BiU2N2 (I4/mmm)
functional: r2SCAN meta-GGA
site magnetic moment (max.): 1.41 Bohr magnetons
magnetization: 0.37 T
absolute value of the spin polarization at EF: 68 %
energy of the lowest non-ferromagnetic order relative to the ferromagnetic state: 9 meV per magnetic atom

Cr5Se7Cl (R3m)
functional: r2SCAN meta-GGA
site magnetic moment (max.): 3.16 Bohr magnetons
magnetization: 0.64 T
absolute value of the spin polarization at EF: 98 %
energy of the lowest non-ferromagnetic order relative to the ferromagnetic state: 17 meV per magnetic atom

PaUTiO6 (P-1)
functional: r2SCAN meta-GGA
site magnetic moment (max.): 1.81 Bohr magnetons
magnetization: 0.31 T
energy of the lowest non-ferromagnetic order relative to the ferromagnetic state: 3 meV per magnetic atom

MnNi6BeTe (Amm2)
functional: r2SCAN+rVV10
remark: the magnetic order is undecided
site magnetic moment (max.): 3.55 Bohr magnetons
magnetization: 0.63 T
absolute value of the spin polarization at EF: 22 %